Computed values

crystal	system	functional	remark	result
In-La co-doped wurtzite AlN with 12.5% In and 12.5% La on the cation sites	zero stress, one Al₃₆In₆La₆N₄₈ SQS supercell, best unconstrained minimum-energy path found for switching 48 f.u.	HSE06 on r²SCAN+rVV10 geometries	not checked against measurements	switching barrier Eb 39.3 meV per formula unit
polar Pca21 ZrO₂ containing 6.25 Al atoms per 100 cation sites and 1.56 compensating vacancies per 100 O sites (dopants successively filling adjacent cation sheets normal to [001])	Zr₃₀Al₂O₆₃ cell, zero applied stress, homogeneous P reversal with polar → spacer and spacer → polar layer transformation	DFT (PBEsol)	not checked against measurements	switching barrier Eb 34.7 meV per formula unit; ΔE(reversed − initial), same dopant site occupancy 27.0 meV per formula unit; Ps along c (ΔP/2) 44.7 μC cm⁻²
wurtzite GaN with Ca on 8.33% of the cation sites and Hf on 8.33% of the cation sites	(0001) film at 0% biaxial strain, one quasi-random Ga40Ca4Hf4N48 cell, uniform polarization reversal through the layered hexagonal structure	DFT (PBEsol)	not checked against measurements	switching barrier Eb 415.2 meV per formula unit; ΔE(reversed − initial), same dopant site occupancy 12.4 meV per formula unit; Ps along c (ΔP/2) 123.4 μC cm⁻²
wurtzite ZnO with Li on 4.17% of the cation sites and Sc on 4.17% of the cation sites	stress-free, one quasi-random Zn44Li2Sc2O48 cell, lowest unconstrained path found for polarization reversal in 48 formula units	DFT (LDA)	not checked against measurements	switching barrier Eb 61.8 meV per formula unit
Ce-alloyed polar Pca2₁ HfO₂ with Ce on 12.5% of cation sites	(111) thin film, in-plane biaxial strain 0%, one Hf₂₈Ce₄O₆₄ quasirandom supercell, homogeneous ferroelectric switching with the path passing through the tetragonal polymorph	DFT (LDA)	not checked against measurements	switching barrier Eb 50.3 meV per formula unit; ΔE(reversed − initial), same dopant site occupancy 3.7 meV per formula unit; Ps along c (ΔP/2) 50.6 μC cm⁻²
Zr-doped wurtzite Al₀.₇₅Sc₀.₂₅N with Zr on 6.25% of cation sites and charge-compensating vacancies on 2.08% of cation sites	film orientation (0001), 0% biaxial strain, single quasi-random Al₃₂Sc₁₂Zr₃N₄₈ supercell, lowest unconstrained path located for switching 48 formula units	DFT (PBEsol)	not checked against measurements	switching barrier Eb 52.3 meV per formula unit
polar orthorhombic (Pca21) Hf0.5Zr0.5O2 with N on 3.12% of the anion sites and compensating vacancies on 1.56% of the O sites	(001) film at -2% biaxial strain, one quasi-random Hf16Zr16O61N2 cell, uniform polarization reversal with oxygen crossing the cation planes, through Pbcm	DFT (r2SCAN)	not checked against measurements	switching barrier Eb 150.3 meV per formula unit; ΔE(reversed − initial), same dopant site occupancy 18.7 meV per formula unit; Ps along c (ΔP/2) 66.8 μC cm⁻²
polar orthorhombic (Pca21) HfO₂ with Gd on 12.5% of the cation sites and compensating vacancies on 3.12% of the O sites	(111) thin film, in-plane biaxial strain 0%, one Hf₂₈Gd₄O₆₂ quasirandom supercell, homogeneous ferroelectric switching with the path passing through the tetragonal polymorph	r²SCAN+rVV10	not checked against measurements; the tetragonal structure is distorted	switching barrier Eb 45.1 meV per formula unit; ΔE(reversed − initial), same dopant site occupancy 40.8 meV per formula unit; Ps along c (ΔP/2) 37.1 μC cm⁻²; spontaneous polarization in the film thickness direction 21.6 μC cm⁻²
wurtzite ZnO with Cd on 8.33% of the cation sites	(0001) film at -1% biaxial strain, one quasi-random Zn44Cd4O48 cell, lowest unconstrained path found for polarization reversal in 48 formula units	HSE06 on r²SCAN+rVV10 geometries	not checked against measurements	switching barrier Eb 55.2 meV per formula unit
polar orthorhombic (Pca21) HfO2 with Ba on 6.25% of the cation sites and W on 6.25% of the cation sites	stress-free, one quasi-random Hf28Ba2W2O64 cell, uniform polarization reversal with the polar and spacer layers swapping roles	HSE06 on r²SCAN+rVV10 geometries	not checked against measurements; may be too low, as this method's own top may lie elsewhere; another path to the same state is lower	switching barrier Eb 13.7 meV per formula unit
polar orthorhombic (Pca21) ZrO2 with In on 6.25% of the cation sites and compensating vacancies on 1.56% of the O sites	(111) film at -2% biaxial strain, one quasi-random Zr30In2O63 cell, lowest unconstrained path found for polarization reversal in 32 formula units	HSE06 on r²SCAN+rVV10 geometries	not checked against measurements	switching barrier Eb 15.6 meV per formula unit
polar orthorhombic (Pca21) ZrO₂ with Be on 3.12% of the cation sites and compensating vacancies on 1.56% of the O sites	film orientation (111), biaxial strain 0%, one Zr₃₁BeO₆₃ SQS, switching path: uniform, polar ↔ spacer layer swap	DFT (PBEsol)	not checked against measurements	switching barrier Eb 24.0 meV per formula unit; ΔE(reversed − initial), same dopant site occupancy -6.3 meV per formula unit; Ps along c (ΔP/2) 47.3 μC cm⁻²
La,Nb-codoped polar orthorhombic ZrO₂ (Pca2₁) with 6.25% La and 6.25% Nb on the cation sites	(001) thin film, in-plane biaxial strain 0%, one Zr₂₈La₂Nb₂O₆₄ quasirandom supercell, homogeneous ferroelectric switching with the path passing through the tetragonal polymorph	DFT (LDA)	not checked against measurements	switching barrier Eb 21.2 meV per formula unit; ΔE(reversed − initial), same dopant site occupancy -6.1 meV per formula unit; Ps along c (ΔP/2) 53.5 μC cm⁻²
polar orthorhombic (Pca21) Hf₀.₅Zr₀.₅O₂ with Sr on 3.12% of the cation sites and compensating vacancies on 1.56% of the O sites	film orientation (111), biaxial strain +2%, one Zr₁₆Hf₁₅SrO₆₃ SQS, switching path: uniform, via Pbcm, oxygen through the cation planes	DFT (r2SCAN)	not checked against measurements	switching barrier Eb 164.6 meV per formula unit; ΔE(reversed − initial), same dopant site occupancy -0.5 meV per formula unit; Ps along c (ΔP/2) 70.6 μC cm⁻²
polar orthorhombic (Pca21) ZrO2 with N on 3.12% of the anion sites and H on 3.12% of the anion sites	stress-free, Zr32O60N2H2 cell, uniform polarization reversal with the polar and spacer layers swapping roles	DFT (r2SCAN)	not checked against measurements	switching barrier Eb 50.7 meV per formula unit; ΔE(reversed − initial), same dopant site occupancy 36.8 meV per formula unit; Ps along c (ΔP/2) 49.3 μC cm⁻²
polar orthorhombic (Pca21) ZrO2 with N on 1.56% of the anion sites and Cl on 1.56% of the anion sites	stress-free, Zr32O62NCl cell, uniform polarization reversal with the polar and spacer layers swapping roles	HSE06 on r²SCAN+rVV10 geometries	not checked against measurements; the band's highest image may be no saddle; may be too low, as this method's own top may lie elsewhere; another path to the same state is lower	switching barrier Eb 43.7 meV per formula unit
Al,V-codoped polar orthorhombic HfO₂ (Pca2₁) with 3.12% Al and 3.12% V on the cation sites	zero stress, one Hf₃₀AlVO₆₄ SQS supercell, best unconstrained minimum-energy path found for switching 32 f.u.	DFT (LDA)	not checked against measurements	switching barrier Eb 38.5 meV per formula unit
polar orthorhombic (Pca21) ZrO₂ with Lu on 6.25% of the cation sites and compensating vacancies on 1.56% of the O sites	film orientation (111), biaxial strain -2%, one Zr₃₀Lu₂O₆₃ SQS, switching path: uniform, polar ↔ spacer layer swap	DFT (LDA)	not checked against measurements	switching barrier Eb 31.0 meV per formula unit; ΔE(reversed − initial), same dopant site occupancy 19.0 meV per formula unit; Ps along c (ΔP/2) 55.3 μC cm⁻²
polar orthorhombic (Pca21) HfO₂ with Y on 12.5% of the cation sites and compensating vacancies on 3.12% of the O sites	film orientation (001), 0% biaxial strain, single quasi-random Hf₂₈Y₄O₆₂ supercell, lowest unconstrained path located for switching 32 formula units	r²SCAN+rVV10	not checked against measurements; its saddle is one of uniform reversal	switching barrier Eb 37.6 meV per formula unit
polar orthorhombic (Pca21) HfO2 with Ti on 12.5% of the cation sites	(111) film at -2% biaxial strain, one quasi-random Hf28Ti4O64 cell, uniform polarization reversal with oxygen crossing the cation planes, through Pbcm	DFT (LDA)	not checked against measurements	switching barrier Eb 116.1 meV per formula unit; ΔE(reversed − initial), same dopant site occupancy -3.1 meV per formula unit; Ps along c (ΔP/2) 65.5 μC cm⁻²
wurtzite AlN with Mg on 8.33% of the cation sites and Zr on 8.33% of the cation sites	(0001) film at 0% biaxial strain, one quasi-random Al40Mg4Zr4N48 cell, uniform polarization reversal through the layered hexagonal structure	r²SCAN+rVV10	not checked against measurements	switching barrier Eb 323.7 meV per formula unit; ΔE(reversed − initial), same dopant site occupancy 3.3 meV per formula unit; Ps along c (ΔP/2) 123.7 μC cm⁻²
Si-alloyed polar Pca2₁ Hf₀.₂₅Zr₀.₇₅O₂ with Si on 6.25% of cation sites	zero stress, one Zr₂₃Hf₇Si₂O₆₄ SQS supercell, best unconstrained minimum-energy path found for switching 32 f.u.	DFT (PBEsol)	not checked against measurements; a more distorted form of the stress-free polar phase is lower; the path passes a structure below both polar states	switching barrier Eb 4.5 meV per formula unit
polar orthorhombic (Pca21) Hf0.75Zr0.25O2 with Mg on 3.12% of the cation sites and compensating vacancies on 1.56% of the O sites	stress-free, one quasi-random Hf23Zr8MgO63 cell, uniform polarization reversal through the tetragonal structure	DFT (PBEsol)	not checked against measurements	switching barrier Eb 54.0 meV per formula unit; ΔE(reversed − initial), same dopant site occupancy 8.3 meV per formula unit; Ps along c (ΔP/2) 50.6 μC cm⁻²
Be-Hf co-doped wurtzite GaN with 4.17% Be and 4.17% Hf on the cation sites	zero external stress, single Ga₄₄Be₂Hf₂N₄₈ SQS cell, concerted ferroelectric switching via layered hexagonal geometry	DFT (PBEsol)	not checked against measurements	switching barrier Eb 410.4 meV per formula unit; ΔE(reversed − initial), same dopant site occupancy -1.1 meV per formula unit; Ps along c (ΔP/2) 132.8 μC cm⁻²